Computed values

Task: estimate the PBEsol ΔSCF on HSE06 geometries result for an O atom (bonded to 3 Si at 1.82 to 1.83 Å; 5.0 Å from the defect's centre; 3.3 Å into the amorphous SiO2 from the interface) at an O vacancy (charge +2; 0.5 Å into the monoclinic HfO2 from the interface) in a stack of m-HfO2(001) on a-SiO2 (remark: atoms' shifts narrowly missed their lab check; one small model of the interface; atoms move off their sites).
Answer: final-state (screening) part of the O 1s shift (relative to the same atom without the defect) -0.59 eV

Q: What does r2SCAN ΔSCF on r2SCAN+rVV10 geometries give for an O atom (bonded to C, and to Zn of the surface) of intact adsorbed acetic acid on hydroxylated wurtzite ZnO(0001) (5.6 bridging OH/nm²) (coverage 0.92 per nm²) (remark: the slab has an unscreened polarization field; at best metastable, as a reacted form is lower; a bond of the surface opens)?
A: The final-state (screening) part of the O 1s shift (relative to the substrate's own line) is 1.17 eV.